DFT results

[r²SCAN-L] Sc2LiAgTe4 (Ima2) (remark: doubtful: it includes the strain energy of another functional's geometry): formation enthalpy = -1.07 eV atom⁻¹
[HSE06+D3(BJ)] NaAs4N3O6 (P6/mmm): calculated E_g = 4.25 eV
[evGW0@r²SCAN] Ag4Zn2SnSiO8 (P1), -0.8% biaxial strain in the (100) plane: calculated E_g^dir = 1.638 eV
[MACE-MPA-0 (machine-learned potential)] CdSiO3 (R-3c, No. 167): isotropic shear modulus μ (Hill approximation) = 107.0 GPa, VRH Young's modulus = 276.2 GPa, VRH Poisson's ratio = 0.290, polycrystalline longitudinal elastic wave velocity v_l = 7.422 km s⁻¹, polycrystalline shear wave velocity = 4.033 km s⁻¹, θ_D from elastic constants = 632.2 K
[r²SCAN-L] Ru3NiAl4 (Cmmm): atomic volume = 13.0 Å^3/atom
[DFT (PBEsol)] ZrTa2Al4 intermetallic (I4/mmm, No. 139): formation enthalpy = -0.36 eV atom⁻¹
[DFT (r2SCAN)] AlCoNiCu intermetallic (Pmmm, No. 47): magnetization M = 0.25 μB/atom
[hybrid DFT (HSE06)] AgSeO3 (P21/m): calculated E_g = 1.90 eV